Simulation summary

N on O's site with added H near the interface of amorphous HfO2 on amorphous In2O3 (5.5 Å into the amorphous In2O3 from interface 1) was studied in r2SCAN (remark: one site in one model; one charge is only metastable; the glass itself may hold the carrier; the passivant doesn't stay bonded at the defect; includes a wider rearrangement of the stack; an unsure charge correction; the same calculation in HSE06 missed its lab check), where its transition level above valence band of amorphous In2O3 (+4/+2) equals 1.87 eV.